Simulation summary

r2SCAN+U predicts that CdFe2O(PO4)2 (Pnma) has a G-modulus of 49 GPa and an E-modulus of 125 GPa.

r²SCAN gives VSb2 (vanadium diantimonide) (I4/mcm, no. 140) a mean energy for a set of vacant lattice sites of 0.32 eV.

r²SCAN predicts that full-Heusler Ni2HfSn (Fm-3m) has a magnetic moment of 0.00 Bohr magnetons per atom.

r²SCAN gives the (010) surface of Sc7Si2Te2 (Imm2) (remark: on the Sc side of (010), next to Sc) a r2SCAN activation energy for dissociation of adsorbed H2 of 0.10 eV, a r2SCAN energy of H2 fragments coadsorbed on neighboring sites of -1.87 eV and an ETS for H2 dissociation in r2SCAN of -0.14 eV.

r²SCAN gives a (1 0 0)-oriented surface of Ba24RhSn7O40 (I-4, no. 82) an E_surf of 0.94 J/m².

r²SCAN gives the (121) surface of OsZn15Sn16As24N8 (P1) an E_surf of 0.68 J/m².

the study of doping limits (r2SCAN, against HSE06's band edges) predicts that chalcopyrite magnesium germanium diarsenide has an n-type Fermi-level limit below EC of 0.10 eV, a p-type pinning level E_pin − E_VBM of 0.15 eV and a lesser of the p-type doping limit above EV and the n-type doping limit below EC of 0.10 eV.

r²SCAN predicts that MnAl2 (I4/mmm, no. 139) has a mass per unit volume of 4.27 g/cm3 and a cohesive energy of 3.69 eV per atom.